Simulation summary

PBEsol ΔSCF on r²SCAN+rVV10 geometries gives a C atom (bonded to N and 2 C; C-N 1.35 Å, C-C 1.40 to 1.41 Å) of intact adsorbed benzotriazole on clean (101)-oriented anatase-type TiO₂ surface (coverage 0.86 per nm²) (remark: not checked against measurements) a core-level C 1s binding-energy shift (relative to C bonded to N and 2 C in gaseous benzotriazole, 1.36, 1.39 and 1.41 Å from its heavy neighbours) of -0.37 eV.